Task: estimate the HSE result for CsCdSb (P4/nmm).
Answer: average volume per atom 37.3 A^3/atom